Simulation summary

[r²SCAN] Ba₂CaB₂Se₅S (P1, No. 1): V/N = 27.1 Å³/atom
[r²SCAN] Mg₂Cd₃S₅ (R3m, No. 160) (remark: without LO-TO splitting): highest phonon wavenumber at q = 0 (without LO–TO splitting) = 393 1/cm
[GGA-PBEsol] Zr₅VC₂N₄ (P6̄m2, No. 187) (remark: without LO-TO splitting): highest phonon wavenumber at q = 0 (without LO–TO splitting) = 691 1/cm
[SOGGA] RbCsPtF₆ (P312, No. 149): E_form = -2.07 eV/atom
[r²SCAN] Fr2CsK3Br6 (C2/m): static ε_r = 5.3
[GGA-PBEsol] Rb₂LaBiS₄ (P2/m, No. 10), at 4 GPa (remark: without LO-TO splitting): highest phonon wavenumber at q = 0 (without LO–TO splitting) = 272 1/cm
[GGA-PBEsol] L12 Pt₃Al, +1.6% (110) biaxial strain, out-of-plane dimension fixed: density of electronic states g(E) within roughly 0.2 eV on either side of the Fermi level = 0.690 states/eV per atom, ⟨v_F⟩ = 3.773 10⁵ m/s, elastic strain energy = 12.93 meV/atom, mean biaxial stress (tension positive) = 8.491 GPa
[HSE] Mn4FeGa (C2/m) (remark: doubtful): V/N = 16.0 Å³/atom